Formula & Symmetry & Case & Functional & Result \\
\hline
Hf$_2$SnC MAX phase & P6$_3$/mmc & wavelength: 800, thickness: 10 & DFT (PBEsol) & colour coordinate b* -1; C* 1; flat-surface solar absorptance 46 %; luminous transmittance in daylight (10 nm film) 25 %; width of the spectral range with hyperbolic behavior 0.00 eV; reflectance difference between polarizations at 800 nm 13 points \\
MgRh6Ir & Fm-3m & wavelength: 633, thickness: 10 & DFT (PBEsol) & colour coordinate b* 5; C* 6; flat-surface solar absorptance 18 %; luminous transmittance in daylight (10 nm film) 15 %; width of the spectral range with hyperbolic behavior 0.00 eV; reflectance difference between polarizations at 633 nm 0 points \\
Li$_7$Lu$_2$Ir$_3$ & P4/mmm & wavelength: 633, thickness: 10 & DFT (PBEsol) & colour coordinate b* 10; C* 11; flat-surface solar absorptance 34 %; luminous transmittance in daylight (10 nm film) 44 %; width of the spectral range with hyperbolic behavior 0.00 eV; reflectance difference between polarizations at 633 nm 1 points \\
Li$_2$ZnIn$_2$ & P4/m & wavelength: 300, thickness: 10 & r2SCAN meta-GGA & colour coordinate b* 0.00; C* 0.00; flat-surface solar absorptance 17 %; luminous transmittance in daylight (10 nm film) 18 %; width of the spectral range with hyperbolic behavior 0.00 eV; reflectance difference between polarizations at 300 nm 4 points \\
Re$_4$Tc & R-3m & wavelength: 633, thickness: 10 & r2SCAN meta-GGA & colour coordinate b* 2; C* 6; flat-surface solar absorptance 30 %; luminous transmittance in daylight (10 nm film) 16 %; width of the spectral range with hyperbolic behavior 0.00 eV; reflectance difference between polarizations at 633 nm 4 points \\
Nb$_8$MoC$_8$ & P-31m & wavelength: 633, thickness: 10 & DFT (PBEsol) & colour coordinate b* 7; C* 8; flat-surface solar absorptance 37 %; luminous transmittance in daylight (10 nm film) 25 %; width of the spectral range with hyperbolic behavior 0.00 eV; reflectance difference between polarizations at 633 nm 1 points \\
Sr$_2$Cu$_2$Tl & R-3m & wavelength: 555, thickness: 10 & DFT (PBEsol) & colour coordinate b* 13; C* 13; flat-surface solar absorptance 34 %; luminous transmittance in daylight (10 nm film) 45 %; width of the spectral range with hyperbolic behavior 0.00 eV; reflectance difference between polarizations at 555 nm 14 points \\
LiMgGa$_2$ & I4/mmm & wavelength: 207, thickness: 10 & r2SCAN meta-GGA & colour coordinate b* 1; C* 6; flat-surface solar absorptance 17 %; luminous transmittance in daylight (10 nm film) 30 %; width of the spectral range with hyperbolic behavior 0.00 eV; reflectance difference between polarizations at 207 nm 5 points \\
NaSr$_3$Mg$_4$Rh$_2$ & Pm & wavelength: 633, thickness: 10 & r2SCAN meta-GGA & colour coordinate b* 3; C* 3; flat-surface solar absorptance 34 %; luminous transmittance in daylight (10 nm film) 44 %; width of the spectral range with hyperbolic behavior 0.00 eV; reflectance difference between polarizations at 633 nm 17 points \\
PdAs & Fm-3m & wavelength: 532, thickness: 10 & DFT (PBEsol) & colour coordinate b* 17; C* 17; flat-surface solar absorptance 17 %; luminous transmittance in daylight (10 nm film) 39 %; width of the spectral range with hyperbolic behavior 0.00 eV; reflectance difference between polarizations at 532 nm 0 points \\